- gaseous AlF3(PMe3)⁺, doublet, in loosely held pieces, cation of: trifluoro(trimethylphosphine)aluminium: ωB97X-D3(BJ) closest Al-F distance 1.620 Å, distance between the aluminum and phosphorus atoms 3.625 Å